Within r2SCAN, Ga2InTlBa (space group I-4m2, tetragonal) is found to have a net moment of 0.00 μB/atom.

Within r2SCAN, BeLiKH4 (space group P63, hexagonal) is found to have a density of 1.13 g/cm³, an energy above competing phases of 6 meV/atom and a cohesive energy of 2.59 eV/atom.